First-principles data

At the LAK on r²SCAN geometries level, an O atom (bonded to 3 In and 1 Ga; 2.74 Å from the defect) at an O vacancy holding one H (charge +1; as H on metal; the missing O was bonded to 3 In and 1 Ga; nearest metals In at 2.1 Å, In at 2.3 Å, In at 2.3 Å, Ga at 2.4 Å and Ga at 3.7 Å) in amorphous In-Ga-Zn-O (In:Ga:Zn = 3:2:1) (remark: such values missed their lab check; a learned potential made the glass) shows a NQCC C_Q for ¹⁷O of -1.53 MHz. At the r²SCAN with semicore states level, an O atom (bonded to 1 In, 1 Ga and 1 Zn at 1.83 to 2.24 Å) in amorphous In-Ga-Zn-O (In:Ga:Zn = 1:3:2) (no defects, quench #8) (remark: such values missed their lab check; a learned potential made the glass) shows a NQCC C_Q for ¹⁷O of -5.19 MHz. According to r2SCAN, an O atom (bonded to 2 Ga and 1 Zn; 3.58 Å from the defect) at an O vacancy (charge 0; the missing O was bonded to 3 Ga; nearest metals Ga at 1.6 Å, Ga at 1.7 Å, Ga at 2.1 Å, Zn at 2.8 Å and Ga at 3.0 Å) in non-crystalline Ga-Zn oxide of metal composition Ga:Zn = 5:1 (remark: such values missed their lab check; a learned potential made the glass; the sign means little, as η is near 1) has a NQCC C_Q for ¹⁷O of 5.38 MHz and an asymmetry ηQ of the quadrupole coupling tensor of 0.90. According to HSE06 on r²SCAN geometries, an O atom (bonded to 2 In and 2 Zn; 2.72 Å from the defect) at an O vacancy holding one H (charge -1; as H on metal; the missing O was bonded to 4 In; nearest metals In at 2.0 Å, In at 2.2 Å, In at 2.3 Å, In at 2.6 Å and Zn at 3.5 Å) in non-crystalline In-Zn oxide of metal composition In:Zn = 2:1 (remark: such values missed their lab check; a learned potential made the glass; it may ionize in a larger cell; metals trap two of the electrons, and in HSE06 such forms are almost never as stable as charge +1) has a NQCC C_Q for ¹⁷O of 4.09 MHz. At the r2SCAN level, an O atom (bonded to 1 In and 3 Zn; 2.56 Å from the defect) at an O vacancy (charge 0; the missing O was bonded to 3 In and 1 Zn; nearest metals In at 2.2 Å, In at 2.3 Å, Zn at 2.4 Å, Zn at 3.2 Å and Zn at 3.2 Å) in amorphous In-Ga-Zn-O (In:Ga:Zn = 2:1:3) (remark: such values missed their lab check; a learned potential made the glass; it may ionize in a larger cell; includes a lasting rearrangement of the glass) shows a NQCC C_Q for ¹⁷O of 2.90 MHz and an asymmetry ηQ of the quadrupole coupling tensor of 0.17. At the LAK on r²SCAN geometries level, an O atom (bonded to 2 In and 1 Ga; 3.07 Å from the defect) at interstitial H (charge -1; as H on metal; nearest metals Ga at 1.6 Å, Ga at 2.9 Å, In at 2.9 Å, In at 3.0 Å and Ga at 3.2 Å) in non-crystalline In-Ga oxide of metal composition In:Ga = 3:1 (remark: such values missed their lab check; a learned potential made the glass; usually not the lowest form at this charge) shows a NQCC C_Q for ¹⁷O of 4.90 MHz. At the HSE06 on r²SCAN geometries level, an O atom (bonded to 2 In and 1 Ga; 2.45 Å from the defect) at interstitial H (charge -1; as a hydroxyl; nearest metals Ga at 2.6 Å, In at 2.7 Å, In at 2.7 Å, In at 2.8 Å and Ga at 3.0 Å) in non-crystalline In-Ga oxide of metal composition In:Ga = 2:1 (remark: such values missed their lab check; a learned potential made the glass; it may ionize in a larger cell; metals trap two of the electrons, and in HSE06 such forms are almost never as stable as charge +1) shows a NQCC C_Q for ¹⁷O of 5.15 MHz. At the r²SCAN with semicore states level, an O atom (bonded to 2 In and 2 Zn at 1.97 to 2.29 Å) in amorphous In-Ga-Zn-O (In:Ga:Zn = 1:1:2) (no defects, quench #8) (remark: such values missed their lab check; a learned potential made the glass; the sign means little, as η is near 1) shows a NQCC C_Q for ¹⁷O of 1.51 MHz. At the r2SCAN level, an O atom (bonded to 2 In, 1 Ga and 1 Zn; 3.88 Å from the defect) at an O vacancy with one H 3.0 Å away (charge -1; as H on metal; the missing O was bonded to 1 In and 2 Zn; the metals nearest to the vacant site are In at 1.5 Å, Zn at 1.7 Å, Zn at 2.6 Å, Ga at 3.1 Å and Zn at 3.1 Å) in amorphous In-Ga-Zn-O (In:Ga:Zn = 1:1:4) (remark: such values missed their lab check; a learned potential made the glass; metals trap two of the electrons, and in HSE06 such forms are almost never as stable as charge +1; the sign means little, as η is near 1) shows a NQCC C_Q for ¹⁷O of 2.82 MHz and an asymmetry ηQ of the quadrupole coupling tensor of 0.95. At the LAK on r²SCAN geometries level, an O atom (bonded to 3 In and 1 Ga at 1.89 to 2.33 Å) in amorphous In-Ga oxide (In:Ga = 1:5) (defect-free, quenched sample 7) (remark: such values missed their lab check; a learned potential made the glass) shows a NQCC C_Q for ¹⁷O of -2.13 MHz. According to r2SCAN, an O atom (bonded to 2 Ga and 2 Zn; 3.75 Å from the defect) at interstitial H (charge -1; as a hydroxyl; nearest metals Ga at 2.5 Å, Ga at 2.7 Å, Ga at 3.1 Å, Ga at 3.3 Å and Ga at 3.3 Å) in non-crystalline Ga-Zn oxide of metal composition Ga:Zn = 2:1 (remark: such values missed their lab check; a learned potential made the glass; metals trap two of the electrons; includes a lasting rearrangement of the glass) has a NQCC C_Q for ¹⁷O of -3.15 MHz and an asymmetry ηQ of the quadrupole coupling tensor of 0.81. According to HSE06 on r²SCAN geometries, an O atom (bonded to 4 In; 2.91 Å from the defect) at an O vacancy (charge +2; the missing O was bonded to 3 In; nearest metals In at 2.3 Å, In at 2.5 Å, In at 2.8 Å, In at 3.2 Å and In at 3.2 Å) in non-crystalline In-Zn oxide of metal composition In:Zn = 5:1 (remark: such values missed their lab check; a learned potential made the glass) has a NQCC C_Q for ¹⁷O of 2.93 MHz.